DFT results

Compound  Symmetry  System  Method  Remark  Result
TiMoC  No. 109  vanadium incorporated on the Mo sublattice, 1-in-10 replacement  r²SCAN  -  DOS near E_F (about ±0.4 eV) 0.600 states/eV per atom
VMnCo6  Amm2  -  r²SCAN  -  theoretical E_g 0.00 eV
MnPSe4  No. 12  two-dimensional structure, 2-layer slab  HSE12s  -  theoretical E_g 0.00 eV
Cu2HgSnTe4  No. 42  -  HSE12  -  theoretical E_g 0.61 eV
CaIn2Te3S  No. 5  -  r²SCAN  doubtful  m_e* 0.30 m0
CuAl3  R-3m  (11-20) surface, 4.2 Å film  r²SCAN  -  DOS near E_F (about ±0.2 eV) 0.396 states/eV per atom
CdMn2Br6  No. 12  two-dimensional structure, layer count 1  LDA  -  maximum local spin moment 4.331 μB
Hf2V3Pt  No. 166  Pd incorporated on the Pt sublattice, 1-in-4 replacement  r²SCAN  -  DOS near E_F (about ±0.4 eV) 0.823 states/eV per atom